DFT results

Formula & Case & Theory & Remark & Result \\
\hline
a (110) superlattice of rutile TiO2 and SnO2 & 1 and 1 cation planes in turn, stress-free, space group Pm, the ideal rutile cell's axes a ≤ b, single domain at 0 K and fixed strain & r2SCAN+rVV10 with PBEsol's Born charges and ε∞ & this method missed its lab check; the cell is polar, so this may be a frozen ferroelectric's response; undoped rutile TiO2 comes out much too soft & static relative permittivity ε$_{r}$ (lowest principal value) 20.0; second-largest principal static dielectric constant 22.8; largest eigenvalue of the static dielectric tensor 109 \\
originally bare MgO(100) in which 0.7 O per nm² were replaced by 2 F apiece & 1.41 nm^2 surface supercell & r2SCAN+rVV10 & - & ΔE$_{vac}$ vs. the unmodified surface (referenced to the potential deep in the slab) 0.41 eV \\
substitutional Sn on Al sites at the Σ3 (112)[1$\bar{1}$0] STGB in CsCl-structured NiAl & 1.24 solutes per nm² of boundary & r2SCAN + Landauer transport & this method missed its lab check on pure metals' clean boundaries; may not be converged & RA_doped − RA_clean 0.021 fΩ m²; resistance–area product (RA) 0.312 fΩ m²; R̄ 24.6 %; area-normalized Landauer conductance 0.7895 ×10¹⁵ S/m² \\
c-Si & Au$_{i}$ center, spin-polarized, total moment 1 μB at charge state 0 and 0 μB at charge state -1, not the lowest-energy structure but a metastable one at charge state 0 & DFT-r2SCAN & one charge is never the lowest (negative U); from an extrapolated curve; such values missed their lab check & lattice relaxation energy in charge state 0, starting from the relaxed structure of charge state -1 0.75 eV; lattice relaxation energy in charge state -1, starting from the relaxed structure of charge state 0 1.16 eV \\
H at the grain boundary of a Σ5 (001) twist bicrystal of fcc Rh & at interstitial sites, 2.77 atoms nm⁻² of solute & DFT-r2SCAN & - & shortest H-Rh contact 1.78 Å; net atomic charge of the H solute from Bader analysis -0.12 e; dilation normal to the GB plane relative to the clean GB 0.04 Å \\
V_O with added N near the a-SiO$_{2}$/a-InGaZnO$_{4}$ interface & 0.3 Å from interface 1 on the amorphous SiO$_{2}$ side & DFT-HSE06 & one site in one model; a nearby site is lower; a lower state of another sort isn't counted; includes a wider rearrangement of the stack; not checked against measurements & reaction energy for defect passivation using N$_{2}$ molecules as source or sink of atoms, Fermi level at the middle of the amorphous InGaZnO$_{4}$ band gap (exothermic negative) 1.25 eV; reaction energy of passivation by NH$_{3}$ with release of 3/2 H$_{2}$, Fermi level at midgap of amorphous InGaZnO$_{4}$ (negative = exothermic) 2.36 eV \\
one Mo atom on free-standing monolayer 1H-MoSe2 with a vacancy of one Mo and all its six Se neighbours & where it lands, in a periodic sheet of 74 atoms & HSE06+rVV10 on r2SCAN+rVV10 geometries & - & highest occupied eigenvalue aligned to the electrostatic vacuum potential on the atom's side -5.65 eV; absolute LUMO level on the vacuum scale, atom side -4.59 eV \\
GaN(10$\bar{1}$0) with 1 ML OH atop surface Ga and 1 ML H atop surface N (one per site) & band of the antisymmetric Ga-N stretch of NH bonded to three Ga (mixed with the skeletal bend at NH bonded to three Ga; skeletal bend at Ga bonded to three N and O; 11 modes per cell), supercell cross-section 1.0 nm² & r2SCAN+rVV10 & less sure, as it couples to atoms that were held & participation of the named motion in the band 56 % \\